Computed values

Calculations on ordered Zn0.25Cd0.75P2 (P1) with DFT-LDA yield a hole effective mass (harmonic mean over directions) of 0.554 m_e.
Calculations on the beryllium cadmium mercury selenide Be2CdHgSe4 (I-4) with HLE17 yield a hole effective mass (harmonic mean over directions) of 0.532 m_e.
Calculations on Rb3Al2GaBi3H3 (R3) with HSE06 hybrid DFT yield a hole effective mass (harmonic mean over directions) of 0.111 m_e and a mixing energy relative to RbGaBiH and RbAlBiH in the P3m1 structure of 1.420 meV/atom.
With r2SCAN meta-GGA, we obtain for KAuS2 (P4/mbm) a hole effective mass (harmonic mean over directions) of 2.178 m_e.
Calculations on the strontium tin telluride SrSnTe2 (R-3m) with DFT-LDA yield a hole effective mass (harmonic mean over directions) of 0.239 m_e.
With mBJ, we obtain for Mg3BN3 (P4/mmm) (remark: doubtful) a hole effective mass (harmonic mean over directions) of 1.034 m_e.
Calculations on CdInPSe (R3m) with DFT-LDA yield a hole effective mass (harmonic mean over directions) of 0.091 m_e.
With r2SCAN meta-GGA, we obtain for Al3B2P3As2 (R3m) a hole effective mass (harmonic mean over directions) of 0.349 m_e.